Simulation summary

| compound | symmetry | method | reflectance at 58.4 nm by TDDFT [%] | reflectance at 30.4 nm by TDDFT [%] | depth of absorption at 58.4 nm by TDDFT [nm] | depth of absorption at 30.4 nm by TDDFT [nm] |
|---|---|---|---|---|---|---|
| Os5PtB4 | No. 187 | DFT-r2SCAN | 38.8 | 1.89 | 4.2 | 18.0 |
| W3B2C2 | No. 194 | DFT-r2SCAN | 44.8 | 0.54 | 5.2 | 18.7 |
| Tc8BC | No. 187 | DFT-r2SCAN | 38.3 | 0.61 | 4.4 | 15.5 |
| MoReOs6 | P-6m2 | DFT (LDA) | 44.4 | 1.23 | 3.8 | 15.9 |
| MoRe2Os | No. 25 | DFT-r2SCAN | 47.0 | 0.64 | 4.1 | 15.9 |
| MoReOsB6 | No. 40 | DFT-r2SCAN | 44.8 | 1 | 5.6 | 22.2 |
| W5PtC4 | P-6m2 | DFT-r2SCAN | 34.1 | 0.67 | 4.9 | 15.2 |
| Be4Si2PN7 | No. 5 | DFT-r2SCAN | 40.6 | 1.28 | 5.4 | 27.0 |
| Re4RuAl3 | No. 123 | DFT (LDA) | 32.2 | 0.21 | 6.5 | 44.1 |
| MgBeSiS4 | No. 82 | DFT-r2SCAN | 10.6 | 0.21 | 19.4 | 354.2 |
| Al2SiSeS4 | Imm2 | DFT-r2SCAN | 8.6 | 0.21 | 22.3 | 370.3 |
| Re7Ir | No. 187 | DFT-r2SCAN | 48.6 | 0.39 | 3.9 | 31.3 |
| LiAl3Si6 | No. 51 | DFT-r2SCAN | 4.1 | 0.14 | 123.3 | 314.7 |
| type-II clathrate Si | Fd-3m | DFT-r2SCAN | 3.5 | 0.13 | 68.7 | 381.2 |